Computed values

Calculations on a barium atom occupying a strontium lattice site (Ba_{Sr}) (site 3 of 3) in δ-O3SiSr (1 of 6 replaced) with HSE yield a computed largest eigenvalue gap in the neighborhood of the Fermi level of 6.219 eV and a computed HOMO-LUMO gap of 6.219 eV.
With r2SCAN+rVV10, we obtain for triclinic AsCs6Fe6Li6S11 (P1, no. 1) a maximum local spin moment of 3.395 μB.
With DFT-LDA, we obtain for the neutral arsenic self-interstitial (As_{i}) in rhombohedral AsGaIn4Sb4 (R3m, no. 160) (30-atom cell, μi = μi(pure element)) (remark: doubtful: it includes the strain energy of another functional's geometry) a ΔEf of 1.75 eV.
Calculations on trigonal TaW8Zr3 (P3m1, no. 156) with PET-OMat-S (machine-learned potential) yield a Voigt–Reuss–Hill shear modulus of 72.91 GPa, an isotropic Young's modulus in the Voigt–Reuss–Hill (VRH) scheme of 195.9 GPa, a highest Gamma-point phonon wavenumber of the calculated cell of 260.5 cm-1, an energy of mixing ΔE_mix (reference states: TaW2 and ZrW2, both in space group P63/mmc) of -1.557 meV atom⁻¹, a ν (Hill average) of 0.344 and a polycrystalline P-wave velocity of 4.601 km s⁻¹.
With HSE, we obtain for hexagonal Br3NiRb(10-10) (P63/mmc, no. 194) (18.8 Å thick film) (remark: not the ground state) a surface energy per unit area of 0.08 J/m^2.
With GGA-PBEsol, we obtain for monoclinic F4FeMg(001) (C2/c, no. 15) (5.3 Å thick film) a magnetic moment per atom of 0.67 μ_B/atom.
With HSE12+SOC, we obtain for rhombohedral Mg2S4TeZn3(11-20) (R3m, no. 160) (7.9 Å thick film) a computed energy band gap of 3.22 eV.
Calculations on a neutral vacant hafnium site (Va_{Hf}) (site 2 of 3) in orthorhombic Hf5NbRu6 (Immm, no. 71) (24-atom cell, μi = μi(pure element)) with DFT-LDA (remark: doubtful: it includes the strain energy of another functional's geometry) yield a ΔEf of 3.99 eV.
Calculations on tetragonal Mo2Si8TiW (P4/mmm, no. 123) with r²SCAN yield a lattice constant a of 3.197 Å and a length of lattice vector c of 15.87 Å.
With rev-vdW-DF2, we obtain for tetragonal CuHf3(110) (P4/mmm, no. 123) (8.8 Å thick film) (remark: doubtful) an electronic density of states near the Fermi level (within about 0.2 eV) of 1.239 states/eV per atom.
Calculations on a slab cut parallel to the (010) plane of Rh2Ti (~12 Å thick, outermost Ti replaced by Hf) with GGA-PBEsol yield a mean nearest-neighbour distance of 2.624 Å, a z_max − z_min of the atomic positions of 9.929 Å and a distance from a substituent to the closest unsubstituted atom of the slab of 2.665 Å.
With DFT-LDA, we obtain for tetragonal Au2BaMgZn (I-4m2, no. 119) an electronic density of states near the Fermi level (within about 0.2 eV) of 0.407 states/eV per atom.